DFT results

DD-RSH-CAM gives beryllium-site rhenium in alpha-beryllium oxide a shortest Re–O bond length, q = -4 of 1.95 Å, a Δr(Re) from the lattice site, q = -4 of 0.45 Å, a shortest Re–O bond length, q = -5 of 1.99 Å and a Δr(Re) from the lattice site, q = -5 of 0.45 Å.
DFT (r2SCAN) gives Re on Hf's site in HfSiO4 (I41/amd) a shortest Re–O bond length, q = 0 of 2.05 Å, a Δr(Re) from the lattice site, q = 0 of 0.33 Å, a shortest Re–O bond length, q = -1 of 2.11 Å, a Δr(Re) from the lattice site, q = -1 of 0.00 Å, a shortest Re–O bond length, q = -2 of 2.11 Å and a Δr(Re) from the lattice site, q = -2 of 0.61 Å.